{"compound": "orthorhombic Pb2CdS3", "space_group": "#63", "method": "GGA-PBEsol", "remark": "without LO-TO splitting", "highest-frequency Γ mode without LO–TO splitting [cm^-1]": 256}
{"compound": "monoclinic SnSi6C", "space_group": "#6", "system": "(100) biaxial strain, ε = -2.25%", "method": "r²SCAN", "remark": "without LO-TO splitting", "highest-frequency Γ mode without LO–TO splitting [cm^-1]": 754}